Li4 Mn3 O16 Sn5 (space group Cm) was studied in r2SCAN+U, where its Curie Weiss temperature equals -56 K.